Relaxed structures from a DFT study of AlAs (F-43m); in uniaxial strain normal to (110)

They can include metastable forms, forms that only their symmetry keeps from distorting, and reference structures, such as a clean host or a free molecule. Many lattices were held, and may come from another functional.

The crystal (AlAs), relaxed in r2SCAN with its uniaxial tensile strain held at 1.2% and no other strain:
{"group": "Imm2", "cell": {"a": 4.013, "b": 4.061, "c": 5.675}, "sites": [["Al", "2a", 0, 0, 0.9992], ["As", "2b", 0, 0.5, 0.7508]]}

The crystal (AlAs), relaxed in r2SCAN with its uniaxial tensile strain held at 3% and no other strain:
{"group": "Imm2", "cell": {"a": 4.013, "b": 4.133, "c": 5.675}, "sites": [["Al", "2b", 0, 0.5, 0.998], ["As", "2a", 0, 0, 0.752]]}

The crystal (AlAs), relaxed in r2SCAN with its uniaxial tensile strain held at 6% and no other strain:
{"group": "Imm2", "cell": {"a": 4.013, "b": 4.254, "c": 5.675}, "sites": [["Al", "2a", 0, 0, 0.9965], ["As", "2b", 0, 0.5, 0.7535]]}

The crystal (AlAs), relaxed in r2SCAN with its uniaxial tensile strain held at 9% and no other strain:
{"group": "Imm2", "cell": {"a": 4.013, "b": 4.374, "c": 5.675}, "sites": [["Al", "2b", 0, 0.5, 0.9953], ["As", "2a", 0, 0, 0.7547]]}

The crystal (AlAs), relaxed in r2SCAN with its uniaxial tensile strain held at 12% and no other strain:
{"group": "Imm2", "cell": {"a": 4.013, "b": 4.495, "c": 5.675}, "sites": [["Al", "2b", 0, 0.5, 0.9945], ["As", "2a", 0, 0, 0.7555]]}

The crystal (AlAs), relaxed in r2SCAN with its uniaxial tensile strain held at 15% and no other strain:
{"group": "Imm2", "cell": {"a": 4.013, "b": 4.615, "c": 5.675}, "sites": [["Al", "2a", 0, 0, 0.9941], ["As", "2b", 0, 0.5, 0.7559]]}

The crystal (AlAs), relaxed in r2SCAN with its uniaxial tensile strain held at 18% and no other strain:
{"group": "Imm2", "cell": {"a": 4.013, "b": 4.735, "c": 5.675}, "sites": [["Al", "2b", 0, 0.5, 0.9937], ["As", "2a", 0, 0, 0.7563]]}

The crystal (AlAs), relaxed in r2SCAN with its uniaxial tensile strain held at 21% and no other strain:
{"group": "Imm2", "cell": {"a": 4.013, "b": 4.856, "c": 5.675}, "sites": [["Al", "2a", 0, 0, 0.9938], ["As", "2b", 0, 0.5, 0.7562]]}

The crystal (AlAs), relaxed in r2SCAN with its uniaxial tensile strain held at 24% and no other strain:
{"group": "Imm2", "cell": {"a": 4.013, "b": 4.976, "c": 5.675}, "sites": [["Al", "2a", 0, 0, 0.9943], ["As", "2b", 0, 0.5, 0.7557]]}

The crystal (AlAs), relaxed in r2SCAN with its uniaxial tensile strain held at 30% and no other strain:
{"group": "Imm2", "cell": {"a": 4.013, "b": 5.217, "c": 5.675}, "sites": [["Al", "2a", 0, 0, 0.9963], ["As", "2b", 0, 0.5, 0.7537]]}

The crystal (AlAs), relaxed in r2SCAN with its uniaxial tensile strain held at 33% and no other strain:
{"group": "Imm2", "cell": {"a": 4.013, "b": 5.337, "c": 5.675}, "sites": [["Al", "2b", 0, 0.5, 0.9977], ["As", "2a", 0, 0, 0.7523]]}

The crystal (AlAs), relaxed in r2SCAN with its uniaxial tensile strain held at 27% and no other strain:
{"group": "Imm2", "cell": {"a": 4.013, "b": 5.096, "c": 5.675}, "sites": [["Al", "2b", 0, 0.5, 0.9954], ["As", "2a", 0, 0, 0.7546]]}

The crystal (AlAs), relaxed in PBEsol with its uniaxial tensile strain held at 1.2% and no other strain:
{"group": "Imm2", "cell": {"a": 4.013, "b": 4.061, "c": 5.675}, "sites": [["Al", "2a", 0, 0, 0.9991], ["As", "2b", 0, 0.5, 0.7509]]}

The crystal (AlAs), relaxed in PBEsol with its uniaxial tensile strain held at 3% and no other strain:
{"group": "Imm2", "cell": {"a": 4.013, "b": 4.133, "c": 5.675}, "sites": [["Al", "2b", 0, 0.5, 0.9979], ["As", "2a", 0, 0, 0.7521]]}

The crystal (AlAs), relaxed in PBEsol with its uniaxial tensile strain held at 6% and no other strain:
{"group": "Imm2", "cell": {"a": 4.013, "b": 4.254, "c": 5.675}, "sites": [["Al", "2a", 0, 0, 0.9962], ["As", "2b", 0, 0.5, 0.7538]]}

The crystal (AlAs), relaxed in PBEsol with its uniaxial tensile strain held at 9% and no other strain:
{"group": "Imm2", "cell": {"a": 4.013, "b": 4.374, "c": 5.675}, "sites": [["Al", "2b", 0, 0.5, 0.9949], ["As", "2a", 0, 0, 0.7551]]}

The crystal (AlAs), relaxed in PBEsol with its uniaxial tensile strain held at 12% and no other strain:
{"group": "Imm2", "cell": {"a": 4.013, "b": 4.495, "c": 5.675}, "sites": [["Al", "2b", 0, 0.5, 0.9939], ["As", "2a", 0, 0, 0.7561]]}

The crystal (AlAs), relaxed in PBEsol with its uniaxial tensile strain held at 15% and no other strain:
{"group": "Imm2", "cell": {"a": 4.013, "b": 4.615, "c": 5.675}, "sites": [["Al", "2a", 0, 0, 0.9933], ["As", "2b", 0, 0.5, 0.7567]]}

The crystal (AlAs), relaxed in PBEsol with its uniaxial tensile strain held at 18% and no other strain:
{"group": "Imm2", "cell": {"a": 4.013, "b": 4.735, "c": 5.675}, "sites": [["Al", "2b", 0, 0.5, 0.9927], ["As", "2a", 0, 0, 0.7573]]}

The crystal (AlAs), relaxed in PBEsol with its uniaxial tensile strain held at 21% and no other strain:
{"group": "Imm2", "cell": {"a": 4.013, "b": 4.856, "c": 5.675}, "sites": [["Al", "2a", 0, 0, 0.9926], ["As", "2b", 0, 0.5, 0.7574]]}

The crystal (AlAs), relaxed in PBEsol with its uniaxial tensile strain held at 24% and no other strain:
{"group": "Imm2", "cell": {"a": 4.013, "b": 4.976, "c": 5.675}, "sites": [["Al", "2a", 0, 0, 0.9929], ["As", "2b", 0, 0.5, 0.7571]]}

The crystal (AlAs), relaxed in PBEsol with its uniaxial tensile strain held at 30% and no other strain:
{"group": "Imm2", "cell": {"a": 4.013, "b": 5.217, "c": 5.675}, "sites": [["Al", "2a", 0, 0, 0.9946], ["As", "2b", 0, 0.5, 0.7554]]}

The crystal (AlAs), relaxed in PBEsol with its uniaxial tensile strain held at 33% and no other strain:
{"group": "Imm2", "cell": {"a": 4.013, "b": 5.337, "c": 5.675}, "sites": [["Al", "2b", 0, 0.5, 0.9959], ["As", "2a", 0, 0, 0.7541]]}

The crystal (AlAs), relaxed in PBEsol with its uniaxial tensile strain held at 27% and no other strain:
{"group": "Imm2", "cell": {"a": 4.013, "b": 5.096, "c": 5.675}, "sites": [["Al", "2b", 0, 0.5, 0.9939], ["As", "2a", 0, 0, 0.7561]]}

The crystal (AlAs), relaxed in RPBE with its uniaxial tensile strain held at 1.2% and no other strain:
{"group": "Imm2", "cell": {"a": 4.079, "b": 4.128, "c": 5.769}, "sites": [["Al", "2a", 0, 0, 0.9992], ["As", "2b", 0, 0.5, 0.7508]]}

The crystal (AlAs), relaxed in RPBE with its uniaxial tensile strain held at 3% and no other strain:
{"group": "Imm2", "cell": {"a": 4.079, "b": 4.201, "c": 5.769}, "sites": [["Al", "2b", 0, 0.5, 0.9982], ["As", "2a", 0, 0, 0.7518]]}

The crystal (AlAs), relaxed in RPBE with its uniaxial tensile strain held at 6% and no other strain:
{"group": "Imm2", "cell": {"a": 4.079, "b": 4.324, "c": 5.769}, "sites": [["Al", "2b", 0, 0.5, 0.9967], ["As", "2a", 0, 0, 0.7533]]}

The crystal (AlAs), relaxed in RPBE with its uniaxial tensile strain held at 9% and no other strain:
{"group": "Imm2", "cell": {"a": 4.079, "b": 4.446, "c": 5.769}, "sites": [["Al", "2a", 0, 0, 0.9957], ["As", "2b", 0, 0.5, 0.7543]]}

The crystal (AlAs), relaxed in RPBE with its uniaxial tensile strain held at 12% and no other strain:
{"group": "Imm2", "cell": {"a": 4.079, "b": 4.569, "c": 5.769}, "sites": [["Al", "2a", 0, 0, 0.995], ["As", "2b", 0, 0.5, 0.755]]}

The crystal (AlAs), relaxed in RPBE with its uniaxial tensile strain held at 15% and no other strain:
{"group": "Imm2", "cell": {"a": 4.079, "b": 4.691, "c": 5.769}, "sites": [["Al", "2a", 0, 0, 0.9943], ["As", "2b", 0, 0.5, 0.7557]]}

The crystal (AlAs), relaxed in RPBE with its uniaxial tensile strain held at 18% and no other strain:
{"group": "Imm2", "cell": {"a": 4.079, "b": 4.813, "c": 5.769}, "sites": [["Al", "2a", 0, 0, 0.9942], ["As", "2b", 0, 0.5, 0.7558]]}

The crystal (AlAs), relaxed in RPBE with its uniaxial tensile strain held at 21% and no other strain:
{"group": "Imm2", "cell": {"a": 4.079, "b": 4.936, "c": 5.769}, "sites": [["Al", "2a", 0, 0, 0.9944], ["As", "2b", 0, 0.5, 0.7556]]}

The crystal (AlAs), relaxed in RPBE with its uniaxial tensile strain held at 30% and no other strain:
{"group": "Imm2", "cell": {"a": 4.079, "b": 5.303, "c": 5.769}, "sites": [["Al", "2a", 0, 0, 0.997], ["As", "2b", 0, 0.5, 0.753]]}

The crystal (AlAs), relaxed in RPBE with its uniaxial tensile strain held at 33% and no other strain:
{"group": "Imm2", "cell": {"a": 4.079, "b": 5.425, "c": 5.769}, "sites": [["Al", "2b", 0, 0.5, 0.9984], ["As", "2a", 0, 0, 0.7516]]}

The crystal (AlAs), relaxed in RPBE with its uniaxial tensile strain held at 27% and no other strain:
{"group": "Imm2", "cell": {"a": 4.079, "b": 5.18, "c": 5.769}, "sites": [["Al", "2a", 0, 0, 0.9961], ["As", "2b", 0, 0.5, 0.7539]]}

The crystal (AlAs), relaxed in RPBE with its uniaxial tensile strain held at 24% and no other strain:
{"group": "Imm2", "cell": {"a": 4.079, "b": 5.058, "c": 5.769}, "sites": [["Al", "2a", 0, 0, 0.9954], ["As", "2b", 0, 0.5, 0.7546]]}
